DFT results

Q: What does r²SCAN give for a neutral Cu vacancy (VCu) (site 2 of 3) in Cu$_3$Ni (C2/m, #12) (nickel-rich, 32 atoms/cell)?
A: The formation energy E$_f$ is 1.41 eV.

Task: estimate the PET-OMat-S (machine-learned potential) result for Cd substituting for Zn (site 4 of 4) in MgZn2O3 (Pm) (1 in 16).
Answer: substitutional energy 1.07 eV